[r2SCAN meta-GGA] Mn1 S14 Si2 Y6 (space group P3) (remark: the magnetic order is undecided): net moment = 0.22 μB per atom
[r2SCAN+rVV10] Bi1 Pr3 Te2 (space group Cmmm) (remark: 4f moments left out): net moment = 0.00 μB per atom
[r2SCAN meta-GGA] In4 O11 Y4 (space group P1): net moment = 0.00 μB per atom
[r2SCAN meta-GGA] BaP2 (space group P21/c): net moment = 0.00 μB per atom
[r2SCAN meta-GGA] Cd3InAlO6 (space group R3m): net moment = 0.00 μB per atom
[r2SCAN meta-GGA] beta1-Cu3Al (space group Fm-3m): net moment = 0.00 μB per atom
[r2SCAN meta-GGA] Ba2 Hf1 O6 Ti1 (space group P4mm): net moment = 0.00 μB per atom
[r2SCAN meta-GGA] Ta2NbO7F (space group Cmmm): net moment = 0.00 μB per atom
[r2SCAN meta-GGA] La1 O6 Sb1 Sn1 (space group P312): net moment = 0.00 μB per atom
[r2SCAN meta-GGA] Al6 Nb1 Zr1 (space group P4/mmm): net moment = 0.00 μB per atom
[r2SCAN meta-GGA] Al2 Ba3 Ge3 (space group P-62m): net moment = 0.00 μB per atom
[r2SCAN meta-GGA] Sr2ScSbO6 (space group P21/c): net moment = 0.00 μB per atom
[HSE06+D3] S1 Sb2 Sn2 Te4 (space group P-3m1): net moment = 0.00 μB per atom
[HSE06 hybrid DFT] langasite-type CTGS: net moment = 0.00 μB per atom
[r2SCAN meta-GGA] C1 Sc1 Ta1 (space group R-3m): net moment = 0.00 μB per atom
[r2SCAN+rVV10] ordered Hg0.5Zn0.5Se (space group P-4m2): net moment = 0.00 μB per atom